Cs3RbTe2 (P-4m2), +1.5% biaxial strain in the (001) plane, other dimensions held by PET-OMat-S (machine-learned potential) → min. optical phonon freq. at Γ (imag. as negative) 31.24 cm⁻¹
Sn7Si (R3m, no. 160), (11-20) in-plane biaxial strain of +1.5% by PBEsol → DOS near E_F (about ±0.2 eV) 0.089 states/eV per atom, energy relative to the unstrained structure 3.836 meV per atom, ⟨σ_∥⟩ (tension positive) 1.229 GPa